Simulation summary

We ran ωB97M-V/C-PCM//B3LYP-D4 on the Si–N bond-breaking reaction between OH⁻ and a cluster mimicking silicon nitride (Si(NH₂)₂(OH)-NHSiH₃) under aqueous conditions (associative pathway, 4 additional explicit waters, etchant concentration 1 mol/L) (remark: this method missed its lab check; the change with temperature is unreliable; ωB97M-V's Si-N barriers are far below those from measured etch rates) and found that its log₁₀(k_TST/s⁻¹) per bond (80 °C, [etchant] = 1 M) is 2.4.
When the aqueous cleavage of the Si-N bond of Si(NH2)2(OH)-NHSiH3 (a cluster model of silicon nitride) by H3PO4 (2 further explicit waters, etchant at 1 mol/L, associative path) is calculated with ωB97M-V/C-PCM//B3LYP-D4 (remark: this method missed its lab check; the change with temperature is unreliable; probably overstates the barrier, as another protonated group would leave first; another path, with a much lower barrier, may be taken instead; ωB97M-V's Si-N barriers are far below those from measured etch rates), the log₁₀(k_TST/s⁻¹) per bond (80 °C, [etchant] = 1 M) is 6.8 and the log₁₀(k_TST/s⁻¹) per bond (160 °C, [etchant] = 1 M) is 7.7.
We ran PBE0-D3(BJ)/SMD//B3LYP-D4 on the aqueous cleavage of the Si-H bond of SiH(SiH3)F-H (a cluster model of silicon) by HF (3 further explicit waters, etchant at 1 mol/L, associative path) (remark: this method missed its lab check; the change with temperature is unreliable) and found that its log₁₀(k_TST/s⁻¹) per bond (80 °C, [etchant] = 1 M) is 4.0.
We ran LC-ωPBE-D3(BJ)/SMD//B3LYP-D4 on the aqueous oxidation of the Al-Sb bond of AlCl2(H2O)-SbH2 (a cluster model of AlSb) by H2O2 (3 further explicit waters, etchant at 1 mol/L, multistep oxidation) (remark: this method missed its lab check; the change with temperature is unreliable; the metal has fewer neighbors than in many solids, so may react far more easily than its film; the metal may hold too few waters; ωB97M-V's barriers on metals are below measured ones) and found that its log₁₀(k_TST/s⁻¹) per bond (80 °C, [etchant] = 1 M) is 2.6.
When the aqueous oxidation of the Si-Si bond of Si(SiH3)(OH)2-SiH3 (a cluster model of silicon) by Br2 (3 further explicit waters, etchant at 1 mol/L, one-step oxidation) is calculated with r²SCAN-D4/SMD//B3LYP-D4 (remark: this method missed its lab check; the change with temperature is unreliable), the log₁₀(k_TST/s⁻¹) per bond (80 °C, [etchant] = 1 M) is 6.3.
We ran LC-ωPBE-D3(BJ)/SMD//B3LYP-D4 on Si–Si bond rupture on H₂O attack in aqueous medium (silicon represented by the cluster SiH₂(SiH₃)–SiH₃) (no additional explicit waters, 1 M etchant, direct pathway without adduct formation) (remark: this method missed its lab check; the change with temperature is unreliable) and found that its log10 of the Eyring rate constant per bond (s⁻¹) in pure water at 80 °C is -16.4 and its log10 of the Eyring rate constant per bond (s⁻¹) in pure water at 160 °C is -11.8.
When aqueous Ge–H oxidation of Ge, modeled by the cluster Ge(GeH₃)₂(OH)-H, with HO₂⁻ as the oxidizing agent (3 extra explicit waters, c(etchant) = 1 mol/L, oxidation in one step) is calculated with ωB97M-V/C-PCM//B3LYP-D4 (remark: this method missed its lab check; the change with temperature is unreliable; probably too high, as this functional overestimates saddles with a long O-O bond; ωB97M-V's barriers for Ge and SiGe are far above those from measured etch rates), the log₁₀(k_TST/s⁻¹) per bond (80 °C, [etchant] = 1 M) is -4.7.
We ran LC-ωPBE-D3(BJ)/SMD//B3LYP-D4 on the cleavage of the Si–N bond in the silicon nitride model cluster Si(NH₂)₂(OH)-NH₂ by aqueous HF₂⁻ in the presence of NH₄⁺ (3 additional explicit water molecules, 1 M preassociated etchant, associative pathway) (remark: this method missed its lab check; the change with temperature is unreliable; ωB97M-V's Si-N barriers are far below those from measured etch rates) and found that its log10 of the per-bond transition state theory rate in s⁻¹ at 80 °C with 1 M preformed etchant complex is 8.2.
We ran PBE0-D3(BJ)/SMD//B3LYP-D4 on the aqueous oxidation of the Si-Si bond of Si(NH2)3-SiH3 (a cluster model of silicon-rich nitride) by HO2⁻ (microsolvated by 3 additional H2O, c(etchant) = 1 mol/L, oxidation in multiple steps) (remark: this method missed its lab check; the change with temperature is unreliable) and found that its log₁₀(k_TST/s⁻¹) per bond (80 °C, [etchant] = 1 M) is 5.1.
We ran LC-ωPBE-D3(BJ)/SMD//B3LYP-D4 on hydrolysis of the Si–O bond in the SiO₂ cluster model SiF₃-OSiH₃ by H2O in aqueous solution (in neat water with 4 additional explicit waters, associative route) (remark: this method missed its lab check; the change with temperature is unreliable) and found that its log10 of the Eyring rate constant per bond (s⁻¹) in pure water at 80 °C is 5.8 and its log10 of the Eyring rate constant per bond (s⁻¹) in pure water at 160 °C is 5.6.
When the aqueous cleavage of the Si-O bond of Si(OH)3-OC(O)CH3 (a cluster model of deposited SiO2) by water (3 further explicit waters, in pure water, associative path) is calculated with r²SCAN-D4/SMD//B3LYP-D4 (remark: this method missed its lab check; the change with temperature is unreliable; rough, as its top isn't a saddle), the log10 of the Eyring rate constant per bond (s⁻¹) in pure water at 80 °C is 6.5 and the log10 of the Eyring rate constant per bond (s⁻¹) in pure water at 160 °C is 6.1.
When Si–C bond cleavage in the low-k organosilicate cluster model Si(OH)₂F–CH₃ by two HF molecules in aqueous solution (3 additional explicit water molecules, 1 M preassociated etchant, associative pathway) is calculated with PBE0-D3(BJ)/SMD//B3LYP-D4 (remark: this method missed its lab check; the change with temperature is unreliable; B3LYP-D4 and ωB97M-V disagree, so the saddle may be misplaced), the log10 of the per-bond transition state theory rate in s⁻¹ at 80 °C with 1 M preformed etchant complex is -10.0.
When the aqueous cleavage of the Ge-O bond of GeH2(GeH3)-OH (a cluster model of germanium) by F⁻ (associative pathway, 3 additional explicit waters, etchant concentration 1 mol/L) is calculated with PBE0-D3(BJ)/SMD//B3LYP-D4 (remark: this method missed its lab check; the change with temperature is unreliable; rough, as its top isn't a saddle), the log₁₀(k_TST/s⁻¹) per bond (80 °C, [etchant] = 1 M) is -0.8.
We ran PBE0-D3(BJ)/SMD//B3LYP-D4 on the H₃PO₄-assisted aqueous reaction of H2O with the ring cluster SiF₂NH(SiH₂NH) (a model of silicon nitride) that breaks the Si–N bond of SiF₂-NH (associative pathway, 3 additional explicit waters, etchant concentration 1 mol/L) (remark: this method missed its lab check; the change with temperature is unreliable; another path, with a much lower barrier, may be taken instead; ωB97M-V's Si-N barriers are far below those from measured etch rates) and found that its log₁₀(k_TST/s⁻¹) per bond (80 °C, [etchant] = 1 M) is 4.9 and its log₁₀(k_TST/s⁻¹) per bond (160 °C, [etchant] = 1 M) is 6.1.
We ran PBE0-D3(BJ)/SMD//B3LYP-D4 on the aqueous oxidation of the Si-Si bond of SiF3-SiH(SiH3)2 (a cluster model of silicon) by peracetic acid (3 further explicit waters, etchant at 1 mol/L, multistep oxidation) (remark: this method missed its lab check; the change with temperature is unreliable) and found that its log₁₀(k_TST/s⁻¹) per bond (80 °C, [etchant] = 1 M) is 5.4.
When the aqueous cleavage of the Ge-Ge bond of GeH3-GeH3 (a cluster model of germanium) by water (helped by NH3) (3 extra explicit H2O, [etchant] = 1 M, direct route, no adduct) is calculated with LC-ωPBE-D3(BJ)/SMD//B3LYP-D4 (remark: this method missed its lab check; the change with temperature is unreliable; ωB97M-V's barriers for Ge and SiGe are far above those from measured etch rates), the log₁₀(k_TST/s⁻¹) per bond (80 °C, [etchant] = 1 M) is -9.4.
We ran ωB97M-V/C-PCM//B3LYP-D4 on the aqueous cleavage of the Si-O bond of Si(OH)-O at a corner of the cube Si8O12, whose other corners bear H (a cluster model of SiO2) by HF (associative pathway, 3 additional explicit waters, etchant concentration 1 mol/L) (remark: this method missed its lab check; the change with temperature is unreliable) and found that its log₁₀(k_TST/s⁻¹) per bond (80 °C, [etchant] = 1 M) is -0.1.
We ran r²SCAN-D4/SMD//B3LYP-D4 on the aqueous oxidation of the Si-H bond of Si(SiH₃)₂(OH)-H (a cluster model of silicon) by H₂O₂ with NH₃ (microsolvated by 3 additional waters, 1 M etchant with its components preassociated, oxidation via a stepwise route) (remark: this method missed its lab check; the change with temperature is unreliable) and found that its log10 of the per-bond transition state theory rate in s⁻¹ at 80 °C with 1 M preformed etchant complex is 4.2.
We ran LC-ωPBE-D3(BJ)/SMD//B3LYP-D4 on the reaction in which peracetic acid oxidizes the Ge–Sn bond of the GeSn model cluster GeH₂(OH)–SnH₃ in water (3 extra explicit waters, c(etchant) = 1 mol/L, oxidation in one step) (remark: this method missed its lab check; the change with temperature is unreliable) and found that its log₁₀(k_TST/s⁻¹) per bond (80 °C, [etchant] = 1 M) is -8.0.
We ran ωB97M-V/C-PCM//B3LYP-D4 on the aqueous cleavage of the Ge-S bond of Ge(OH)3-SGeH3 (a cluster model of sulfur-passivated germanium) by HF (associative pathway, 3 additional explicit waters, etchant concentration 1 mol/L) (remark: this method missed its lab check; the change with temperature is unreliable) and found that its log₁₀(k_TST/s⁻¹) per bond (80 °C, [etchant] = 1 M) is 1.9.
When the reaction of H₃PO₄ with Sn(OH)₃–OSn(OH)₃ (model compound for SnO₂) that cleaves the Sn–O linkage in aqueous solution (pathway with the entering group first bound to the metal, at 1 M etchant with 4 more explicit waters) is calculated with PBE0-D3(BJ)/SMD//B3LYP-D4 (remark: this method missed its lab check; the change with temperature is unreliable; rough, as its top isn't a saddle; the metal has fewer neighbors than in many solids, so may react far more easily than its film; the metal may hold too few waters; ωB97M-V's barriers on metals are below measured ones; forms with a further bridge, which can be much lower, were left out), the log₁₀(k_TST/s⁻¹) per bond (80 °C, [etchant] = 1 M) is 7.4 and the log₁₀(k_TST/s⁻¹) per bond (160 °C, [etchant] = 1 M) is 8.5.
We ran PBE0-D3(BJ)/SMD//B3LYP-D4 on the aqueous cleavage of the Ge-Si bond of Ge(OH)2-Si on an edge of a ten-atom cage cut from silicon and capped with H, as on a (100) face, with Si elsewhere (a cluster model of SiGe) by HF (3 further explicit waters, etchant at 1 mol/L, associative path) (remark: this method missed its lab check; the change with temperature is unreliable; ωB97M-V's barriers for Ge and SiGe are far above those from measured etch rates) and found that its log₁₀(k_TST/s⁻¹) per bond (80 °C, [etchant] = 1 M) is -7.8.
We ran ωB97M-V/C-PCM//B3LYP-D4 on the reaction in which peracetic acid oxidizes the Si–Ge bond of the SiGe model cluster Si(OH)₂F–GeH₃ in water (microsolvated by 3 additional H2O, c(etchant) = 1 mol/L, oxidation in multiple steps) (remark: this method missed its lab check; the change with temperature is unreliable; ωB97M-V's barriers for Ge and SiGe are far above those from measured etch rates) and found that its log₁₀(k_TST/s⁻¹) per bond (80 °C, [etchant] = 1 M) is 0.5.
We ran PBE0-D3(BJ)/SMD//B3LYP-D4 on the wet-etch step in which aqueous Cl⁻ breaks the W-O bond of the WO₃ cluster model WO₂(OH)-OWO₂OH (pathway with the entering group first bound to the metal, at 1 M etchant with 3 more explicit waters) (remark: this method missed its lab check; the change with temperature is unreliable; rough, as its top isn't a saddle; the metal has fewer neighbors than in many solids, so may react far more easily than its film; the metal may hold too few waters; ωB97M-V's barriers on metals are below measured ones; forms with a further bridge, which can be much lower, were left out) and found that its log₁₀(k_TST/s⁻¹) per bond (80 °C, [etchant] = 1 M) is 6.1.
We ran PBE0-D3(BJ)/SMD//B3LYP-D4 on F⁻-induced Ge-Ge bond breaking in Ge(OH)₂F-GeH₃ (a germanium cluster model) in water (associative pathway, 3 additional explicit waters, etchant concentration 1 mol/L) (remark: this method missed its lab check; the change with temperature is unreliable; B3LYP-D4 and ωB97M-V disagree, so the saddle may be misplaced; a lower path may exist; ωB97M-V's barriers for Ge and SiGe are far above those from measured etch rates) and found that its log₁₀(k_TST/s⁻¹) per bond (80 °C, [etchant] = 1 M) is -10.5.
We ran PBE0-D3(BJ)/SMD//B3LYP-D4 on the aqueous oxidation of the Si-Sb bond of SiF3-SbH2 (a cluster model of antimony-doped silicon) by HO2⁻ (3 further explicit waters, etchant at 1 mol/L, multistep oxidation) (remark: this method missed its lab check; the change with temperature is unreliable) and found that its log₁₀(k_TST/s⁻¹) per bond (80 °C, [etchant] = 1 M) is 8.2.
We ran LC-ωPBE-D3(BJ)/SMD//B3LYP-D4 on the solution-phase oxidation by ClO⁻ of the Si–Ge linkage in Si(GeH₃)₃–GeH₃ (a cluster mimicking SiGe, with water as solvent) (3 extra explicit waters, c(etchant) = 1 mol/L, oxidation in one step) (remark: this method missed its lab check; the change with temperature is unreliable; only the oxidant's O transfer was searched, and its Cl transfer may be much faster; ωB97M-V's barriers for Ge and SiGe are far above those from measured etch rates) and found that its log₁₀(k_TST/s⁻¹) per bond (80 °C, [etchant] = 1 M) is -3.8.
We ran r²SCAN-D4/SMD//B3LYP-D4 on H₃O⁺-assisted hydrolysis of Ge(OH)₃–OGe(OH)₃ (a cluster mimicking GeO₂) at the Ge–O bond in water (associative pathway, 4 additional explicit waters, etchant concentration 1 mol/L) (remark: this method missed its lab check; the change with temperature is unreliable; probably too high, as the hydronium must stay beside the bond) and found that its log₁₀(k_TST/s⁻¹) per bond (80 °C, [etchant] = 1 M) is 5.3 and its log₁₀(k_TST/s⁻¹) per bond (160 °C, [etchant] = 1 M) is 4.4.
We ran LC-ωPBE-D3(BJ)/SMD//B3LYP-D4 on the acetic acid attack in water that cleaves the In–P bond of an In(OH)₂(H₂O)-PH₂ cluster used to model InP (pathway with the entering group first bound to the metal, at 1 M etchant with 3 more explicit waters) (remark: this method missed its lab check; the change with temperature is unreliable; the metal has fewer neighbors than in many solids, so may react far more easily than its film; the metal may hold too few waters; ωB97M-V's barriers on metals are below measured ones) and found that its log₁₀(k_TST/s⁻¹) per bond (80 °C, [etchant] = 1 M) is 0.0.
We ran PBE0-D3(BJ)/SMD//B3LYP-D4 on the aqueous oxidation of the Si-Ge bond of SiH3-GeH3 (a cluster model of SiGe) by H2O2 with F⁻ (3 further explicit waters, etchant at 1 mol/L, its parts already together, multistep oxidation) (remark: this method missed its lab check; the change with temperature is unreliable; ωB97M-V's barriers for Ge and SiGe are far above those from measured etch rates) and found that its log10 of the per-bond transition state theory rate in s⁻¹ at 80 °C with 1 M preformed etchant complex is -1.9.
We ran ωB97M-V/C-PCM//B3LYP-D4 on the aqueous Si(GeH₃)(SiH₃)(OH)-GeH₃ + HF₂⁻ reaction (Si–Ge cleavage, SiGe cluster model) (associative pathway, 3 additional explicit waters, etchant concentration 1 mol/L) (remark: this method missed its lab check; the change with temperature is unreliable; ωB97M-V's barriers for Ge and SiGe are far above those from measured etch rates) and found that its log₁₀(k_TST/s⁻¹) per bond (80 °C, [etchant] = 1 M) is 3.0.
When the aqueous Zr(OH)₃-OZr(OH)₃ + HF₂⁻ reaction (Zr–O cleavage, ZrO₂ cluster model) (no further explicit waters, etchant at 1 mol/L, a path on which the metal first binds the new group) is calculated with ωB97M-V/C-PCM//B3LYP-D4 (remark: this method missed its lab check; the change with temperature is unreliable; the metal has fewer neighbors than in many solids, so may react far more easily than its film; the metal may hold too few waters; with so few waters the barrier may be far off; ωB97M-V's barriers on metals are below measured ones; forms with a further bridge, which can be much lower, were left out), the log₁₀(k_TST/s⁻¹) per bond (80 °C, [etchant] = 1 M) is 1.4.